Simulation summary

r2SCAN meta-GGA run on Ti4SnSiN2 (P-6m2), C at the N position (C_N), 1 in 8 finished: substitution energy E_sub = 1.3 eV